Calculated properties

With Meep, on r2SCAN with the gap of HSE06, we obtain for LuWB4 [Pbam] a wire-grid polarization extinction ratio (PER) at 248 nm of 40.5 dB and a TM transmittance of the wire grid at 248 nm of 42 %.
Calculations on CuBe2CoO4 [R-3m] (temperature: 300) with Boltzmann equation in r2SCAN+U yield an average lattice thermal conductivity at room temperature (r2SCAN+U) of 123.4 W m⁻¹ K⁻¹, a minimum over directions of the lattice thermal conductivity κl at room temperature from Boltzmann transport using r2SCAN with a Hubbard U correction of 65.69 W m⁻¹ K⁻¹, a lattice thermal conductivity anisotropy κ_max/κ_min at room temperature (r2SCAN+U, BTE) of 2.32, a mean fractional linewidth ⟨Γ/ω⟩ at room temperature from the r2SCAN+U phonon Boltzmann equation of 0.46 % and a relative contribution of phonon coherences to the lattice thermal conductivity at room temperature (BTE, r2SCAN+U) of 0.74 %.
With r2SCAN, we obtain for Ag3In2AlO6 [C2/m] a total (electronic + ionic) dielectric constant of 9.0.
With r2SCAN, we obtain for ReFe3Si4 [Im-3m] a mean atomic volume of 11.1 Å³/atom.
Calculations on ice XI (H2O) with HSE06 yield a calculated energy gap of 7.30 eV. In the lab, H2O (ice, P63/mmc) shows an optical gap of 7.4 eV (ultraviolet absorption edge).
With r2SCAN+U, we obtain for K2Ni3TeO8 [P21/c] a bulk elastic modulus of 75 GPa.
Calculations on WSi2 [C222] (temperature: 600, bands: hse06, doping: 20) with Boltzmann transport with scattering in proportion to the density of states (r2SCAN's bands fitted to HSE06's, with spin-orbit coupling) yield a thermoelectric power for 10²⁰ electrons/cm³ at 600 K assuming a relaxation time inversely proportional to the density of states of -40 uV/K and a thermoelectric power for 10²⁰ holes/cm³ at 600 K in the DOS scattering model of -14 uV/K.
With r2SCAN, we obtain for WO3 [Fd-3m] a min. optical phonon freq. of -174 1/cm.
With r2SCAN with the gap of HSE06, with independent particles, we obtain for MgHf2RhPd2Sb3 [P3m1] an optical constant k of the film at 365 nm of 2.49 and a refractive index n of the film at 365 nm of 3.68.
Calculations on the (001) surface of NaAlTi7O16 [Pmm2] with r2SCAN yield a surface formation energy of 0.13 J m⁻².
Calculations on NbMoO2F6 [C2] with r2SCAN+U+rVV10 yield a modulus of rigidity (G) of 38 GPa and a modulus of elasticity of 90 GPa.
With r2SCAN+rVV10, we obtain for the (11-1) surface of CdGa3SnP5 [P1] (remark: may be polar) a surface formation energy of 1.05 J m⁻².
With PBEsol, we obtain for the (101) surface of Cu5S2Cl3 [C2] a surface formation energy of 0.20 J m⁻².
Calculations on Cu2HgSiTe4 [I-4] with r2SCAN yield a ρ_calc of 6.41 g/cm^3, an E_hull (compound itself excluded from the hull) of 19 meV/atom and an E_coh per atom of 2.88 eV atom⁻¹. Experimentally, Cu2HgSiTe4 (tetragonal, I-42m) has a density of 6.5416 g/cm³ (calculated from X-ray cell).
Calculations on ScFeCo4Al2 [I41/amd] with PBEsol yield a modulus of rigidity (G) of 87 GPa and a modulus of elasticity of 225 GPa.
Calculations on ordered LiTa0.5Nb0.5O2 [P-6m2] with r2SCAN, harmonic yield a r2SCAN frequency of the lowest optical mode at Γ (negative values denote imaginary frequencies) of 63 1/cm, a r2SCAN frequency of the highest-lying Γ phonon before the LO-TO correction of 707 1/cm, a r2SCAN frequency of the softest cell-doubling mode (imaginary shown as negative) of 38 1/cm, a most negative vibrational frequency with the r2SCAN meta-GGA (0 if all frequencies are real) of 0 1/cm, a maximum phonon energy ħω_max (r²SCAN) of 731 1/cm and a centre of gravity of the r²SCAN vibrational density of states of 384 1/cm.
Calculations on MnAl3Si2As3Se [R3m] (wavelength: 248) with HSE06 yield a HSE06 refractive index at 248 nm of 3.30 and a birefringence Δn (λ = 248 nm, HSE06 bands) of 0.140.
Calculations on ordered Mg0.75Hg0.25S [P-43m] with a model fitted to full electron-phonon transport (PBEsol, on bands fitted to HSE06's, with spin-orbit coupling) yield a highest direction-averaged hole power factor (PF), modeled by a fit to full matrix elements of 7.4 μW/(cm K²).
With Boltzmann equation in the hybrid HSE06, we obtain for NiCo2(AsO4)2 [C2/m] (temperature: 300) (remark: without scattering by spins) a directionally averaged HSE06 κL at room temperature of 9.1 W m⁻¹ K⁻¹, a lattice thermal conductivity along the least conductive direction at room temperature (BTE, HSE06) of 8.23 W m⁻¹ K⁻¹ and a highest-to-lowest directional ratio of lattice thermal conductivity κl at room temperature obtained by solving the BTE with HSE06 of 1.23.
Calculations on Zn6Ge5SiAs12 [C2] with HSE06 yield a calculated energy gap of 1.19 eV.
With r2SCAN+rVV10, we obtain for Ca2PbGeTe4 [Cmmm] a modulus of rigidity (G) of 28 GPa and a modulus of elasticity of 71 GPa.
Calculations on BaPdF4 [I4/mcm] with r2SCAN-L yield a mean σ_iso(¹⁹F) of 542 ppm and a range of ¹⁹F NMR shieldings across sites of 0 ppm.
Calculations on Ag6PbBr8 [Fm-3m] with r2SCAN+rVV10 yield a formation enthalpy of -0.54 eV atom⁻¹.
With r2SCAN, we obtain for Li12Ca2La2Te3 [P4/nmm] a calculated energy gap of 0.00 eV.